DFT results

At the RPBE level, S substituting for Mo at the coincidence interface of tetragonal MoSi2(110) with N-terminated wurtzite AlN(000-1) (one impurity atom per 0.71 nm², near-coincidence match of 4:9 surface cells, in-plane rotation 0.1°, misfit accommodated by straining AlN -2.8% and -3.1%) (remark: the same calculation in r2SCAN missed its lab check; an idealized interface, with no sites tried inside the AlN; the conductor would break within itself first; the fracture surfaces are metastable) shows a Rice-Wang ΔW_sep per solute, solute retained on the cleaved MoSi2 surface (< 0 embrittling) of -3.90 eV.
At the PBE0-D3(BJ)//ωB97X-D3(BJ) level, the gas-phase ion-pair formation e⁻ + SiMe2(OH)2 → SiMe2(OH)⁺ + OH⁻ + e⁻ (remark: not checked against measurements) shows a reaction threshold energy from thermochemistry at 0 K of 10.13 eV.
At the r²SCAN+rVV10 level, the reaction Ru(dmbd)(CO)3 → Ru(dmbd)(CO)2* + CO* (dissociative adsorption; dmbd = 2,3-dimethylbutadiene) on Pt(111), with a quarter layer of O in fcc hollows (2×2) (1.07 nm² supercell) shows a ΔZPE‡ (transition state minus adsorbed state) of -0.02 eV, a ZPE contribution to the saddle-point energy relative to the separated reactants of -0.04 eV, a zero-point vibrational energy (ZPVE) correction to the adsorption energy of the reactant before it reacts of -0.01 eV and a ZPE contribution to the overall reaction energy, from the separated reactants to the product of -0.01 eV.
According to r2SCAN, a Ga atom (bonded to 4 O; 3.19 Å from the defect) at an O vacancy holding one H (charge +1; as H on metal; the missing O was bonded to 2 Ga and 1 Zn; nearest metals Ga at 1.8 Å, Zn at 2.0 Å, Ga at 2.5 Å, Zn at 3.1 Å and Ga at 3.3 Å) in amorphous Ga-Zn mixed oxide with a molar Ga-to-Zn ratio of 2:1 (remark: such values missed their lab check; a learned potential made the glass) has a ⁷¹Ga quadrupole coupling constant (C_Q) of -15.2 MHz and a quadrupole asymmetry parameter η of 0.07.
According to r2SCAN, an O atom (bonded to 3 In and 1 Ga; 3.91 Å from the defect) at an O vacancy holding one H (charge -1; as H on metal; the missing O was bonded to 3 In and 1 Ga; nearest metals Ga at 2.0 Å, In at 2.3 Å, In at 2.3 Å, In at 2.8 Å and Zn at 3.5 Å) in a-InGaZnO (In:Ga:Zn = 3:2:1) (remark: such values missed their lab check; a learned potential made the glass; it may ionize in a larger cell; metals trap two of the electrons, and in HSE06 such forms are almost never as stable as charge +1; includes a lasting rearrangement of the glass; the sign means little, as η is near 1) has a ¹⁷O NMR quadrupolar coupling parameter C_Q of 1.34 MHz and a quadrupole asymmetry parameter η of 0.95.
According to scalar-relativistic MP2, an isolated pair of neutral Mo and Pb atoms (lowest electronic state found, relative to the separate atoms) (remark: not checked against measurements; lacks spin-orbit coupling, which matters here) has an interaction energy at a separation of 1.8 Å of 10.44 eV, an interaction energy at a separation of 2 Å of 3.653 eV, an interaction energy at a separation of 2.2 Å of 0.795 eV, an interaction energy at a separation of 2.4 Å of -0.433 eV and an interaction energy at a separation of 2.6 Å of -1.009 eV.
At the r2SCAN level, a titanium atom occupying a germanium lattice site in ordered Ge0.25Si0.75 (P-4m2) (alloy with ordered site occupancies) (remark: may be far off, from a poor partition) shows a net atomic charge of Ti from Bader analysis, defect charge state 0 of 1.25 e.
At the PBEsol on rescaled r²SCAN geometries level, an isolated 0.7 nm thick (10-10) slab of Ru (P6_3/mmc) (ordered oxygen adlayer of 8.7 atoms per nm² on top of a slab of 6 atomic layers, each face cut at a plane of ruthenium 0.78 Å above the next plane) (remark: this method missed its lab check on elements' work functions) shows an electron work function W, mean of the top and bottom sides of 5.31 eV.
According to r²SCAN on HSE06 geometries, an interstitial tungsten atom in monoclinic HfO2 (P2_1/c) (charge +3, spin 1/2, about C1 symmetry, nucleus: Hf with 7 O at 2.04 to 2.25 Å, 3.86 Å from the atom with the most spin) has a spin density integrated over the atom's Voronoi cell of 0.003 electrons.
At the HSE06 level, an O vacancy with added 2 F near the interface of amorphous HfO2 on amorphous SiO2 (0.3 Å into the amorphous HfO2 from interface 1) (remark: one site in one model; not checked against measurements) shows an interstitial-F binding energy (positive if bound) relative to 2 separate F_i 4.8 Å into amorphous SiO2, Fermi energy at the a-HfO2 CBM of 0.77 eV.
At the harmonic transition-state theory on optB88-vdW//rev-vdW-DF2 level, the elementary step Al(CH3)F2* + * → Al(CH3)F* + F* on Mo(111) (remark: the same calculation in rev-vdW-DF2 missed its lab check on barriers) shows a log₁₀ of the forward rate constant kf (s⁻¹) at 200 °C of 4.3, a log₁₀ of the forward rate constant kf (s⁻¹) at 300 °C of 5.8, a log₁₀ of the forward rate constant kf (s⁻¹) at 400 °C of 6.9, a common logarithm of the rate constant of the back reaction in s⁻¹ per site, at 300 °C and unit coverages of 10.2 and a log10 of the reaction probability per gas-surface collision at 300 °C of 0.0.
At the scalar-relativistic MP2 level, a free pair of neutral scandium and barium atoms (ΔE = E_pair − ΣE_atom, lowest electronic state identified) (remark: not checked against measurements) shows an interaction energy at a separation of 0.9 Å of 273.9 eV, an interaction energy at a separation of 1 Å of 185.8 eV, an interaction energy at a separation of 1.1 Å of 124.4 eV, an interaction energy at a separation of 1.2 Å of 85.15 eV, an interaction energy at a separation of 1.3 Å of 59.04 eV and an interaction energy at a separation of 1.4 Å of 41.43 eV.